{"formula": "bismuth gallium titanium sulfide (BiGaTiS₅)", "sg": "P2₁/m, no. 11", "xc": "r²SCAN+rVV10", "ρ [g/cm^3]": 4.54, "formation energy with respect to competing phases [meV per atom]": 42, "cohesive energy Ec [eV/atom]": 4.16}
{"formula": "Au-Ga compound Au₃Ga", "sg": "I4̄, no. 82", "case": "spin-restricted", "xc": "r²SCAN", "ρ [g/cm^3]": 15.29, "cohesive energy Ec [eV/atom]": 3.36, "DOS(EF) [per eV per atom]": 0.284}